Computed values

## Al3AsSb2 (I-4m2), [001] axis strained uniaxially by -3%
PET-OMat-S+D3(BJ) (machine-learned potential) results
mean phonon thermal conductivity κ_ph at a temperature of 300 K: 27.21 W m-1 K-1
lattice thermal conductivity perpendicular to the c axis at 300 K: 30.41 W m-1 K-1
directionally averaged lattice thermal conductivity at 300 K without isotope scattering: 27.61 W m-1 K-1

## Mg2Zn3Te5 (R3m)
DFT-r2SCAN results
mean atomic volume: 31 Å^3/atom

## In4AlN5 (Imm2)
DFT-PBEsol results
polycrystalline shear wave velocity: 3.100 km s⁻¹
θ_D from the mean sound velocity: 425.1 K

## Sc2CdO4 (R3m), cell parameters taken from Sc2ZnO4
DFT-r2SCAN results
remark: without LO-TO splitting
highest-frequency Γ mode without LO–TO splitting: 713 cm^-1